First-principles data

| Compound | System | Theory | Remark | ε(+1/0) − E_VBM, Si0.5Ge0.5 [eV] |
|---|---|---|---|---|
| interstitial H near the SiO2/Si0.5Ge0.5(001) interface, with the Si0.5Ge0.5 strained to Si | 1.1 Å deep in the amorphous SiO2 measured from interface #2, number of bonds: 1 to O for charge +1 e, 1 to Si for charge -1 e | r2SCAN | one site in one model; one charge is only metastable; its rebonding leaves an atom further out short of a bond; the same calculation in HSE06 missed its lab check | -0.16 |